First-principles data

LaGeSb (Cmcm) by DFT-r2SCAN -> density 6.73 g/cm³, energy above competing phases 94 meV/atom, cohesive energy 4.38 eV/atom, states at Fermi level 0.29 per eV per atom